DFT results

compound; space group; system; theory; isomer shift against Ru metal (Ru) [mm/s]; quadrupole coupling (Ru) [mm/s]; field gradient Vzz (Ru) [×10²¹ V/m²]; field gradient's asymmetry (Ru)
TiRuRhZn; P4mm; 99Ru Mössbauer parameters; r2SCAN; -0.24; 0.00; 0.037; 0.00